Simulation summary

(1 1 0)-oriented V4Pt5Au surface (P4/mmm, tetragonal), 7.6 Å film by HSE06 → computed band gap 0.00 eV
KLaNb2O6 (I-42m, tetragonal) by r2SCAN → computed band gap 0.00 eV
GdCd2 (P6/mmm), Lu substituting for Gd, 16.7% Lu by PBEsol → density of states within about 0.4 eV of the Fermi level 1.192 states/eV per atom, spin polarisation near the Fermi level -39.19 %, net spin moment of the cell 37.06 μB, largest spin moment on one atom 7.217 μB
MgCdZn2Te4 (I-42m, tetragonal) by HSE06 → computed widest gap near the Fermi level 2.155 eV, computed gap between filled and empty levels 2.155 eV
SrMo6PS7 (P1, triclinic), middle pair by HSEsol (remark: doubtful: the cells may differ in a second way, such as a distortion that only some of them made, so their differences needn't come from the stated change) → density of states within about 0.4 eV of the Fermi level 0.298 states/eV per atom
Au2SnBi, (001)-cut slab, about 8 Å thick ({10-10} on the underlying hexagonal axes), with Sb for the outermost Bi by PBEsol → computed band gap 0.00 eV
In6AsSb5 (P4mm, tetragonal), neutral In vacancy (next to 2 In and 4 Sb), 24-atom cell, from the pure elements by HSE06 (remark: doubtful: it includes the strain energy of another functional's geometry) → formation energy 0.02 eV
CoPt2Cu4 (P1, triclinic) by MACE-MPA-0 (machine-learned potential) → bulk modulus 165 GPa
FeSn2 (Fmmm) by PBEsol+DMFT → largest lasting moment of a d shell in the paramagnet 1.180 μB, largest instantaneous moment of a d shell 2.008 μB
(0001)-oriented Ti6Al2O surface (P-3m1, trigonal), 4.6 Å film by SevenNet-l3i5 (machine-learned potential) → surface energy 1.56 J/m2
α-cristobalite BeF2 by HSE06 → lattice constant a 4.843 Å, lattice constant c 6.685 Å, density 1.992 g/cm³, mean distance to the nearest neighbour 1.546 Å, shortest distance between two atoms 1.546 Å [experiment: BeF2 (amorphous, vitreous): density = 2 g/cm³]
MnCoNiSe3 (P21/m), sheet, 2 layers by r2SCAN+rVV10 (remark: doubtful) → mean distance to the nearest neighbour 2.369 Å, height between the outermost atoms 9.480 Å, mean spacing of the layers 6.087 Å